Simulation summary

## adsorbate-free Cu (100) facet, surface Cu atom (bonded to 8 Cu, and to Sn of the adsorbate; level with the adsorbate-free surface's top heavy atom; one of 2 alike) beside reacted Sn(NMe2)4 (split into C6H18N3Sn (on Cu) and C2H6N (on Cu)), 0.99 nm⁻² coverage
r2SCAN+rVV10 results
remark: other products may be lower
shortest Cu-Cu bond distance: 2.46 Å
longest Cu–Cu bond: 2.61 Å
bond length between surface Cu and adsorbate Sn: 2.66 Å